{"formula": "C4H5BrClN3", "sg": "P-1", "xc": "rVV10", "calculated smallest valence-to-conduction band gap at the same k-point [eV]": 2.206}
{"formula": "CoF6Ga", "sg": "R-3, no. 148", "case": "uniaxial [0001] strain of -0.75%", "xc": "CHGNet 0.3.0 (machine-learned potential)", "volume [Å3/atom]": 12.4}
{"formula": "O2Zn", "sg": "Fm-3m, no. 225", "xc": "DFT-PBEsol", "volume [Å3/atom]": 9.7}
{"formula": "La2Mn3ZnSn4", "sg": "P-4m2", "xc": "BEEF-vdW", "remark": "not the ground state; doubtful: it includes the strain energy of another functional's geometry", "ΔEf [eV atom⁻¹]": -0.25}
{"formula": "C6H4BCl3N2Se", "sg": "C2/m", "case": "at 6 GPa", "xc": "TASK", "hole conductivity effective mass (directional harmonic mean) [mₑ]": 1.495}
{"formula": "HfSe3", "sg": "P21/m", "case": "+1.5% uniaxial strain along [010], other dimensions held", "xc": "rev-vdW-DF2", "strain energy per atom [meV/atom]": 1.861, "uniaxial tensile stress (negative in compression) [GPa]": 1.850}
{"formula": "Mg2MoO5", "sg": "Cmcm, no. 63", "case": "15 GPa", "xc": "hybrid DFT (HSE06)", "calculated smallest valence-to-conduction band gap at the same k-point [eV]": 3.476, "median optical transition energy E_med [eV]": 6.869}
{"formula": "SeTe7V4", "sg": "P3m1, no. 156", "xc": "DFT (LDA)", "calculated band gap Eg [eV]": 0.00}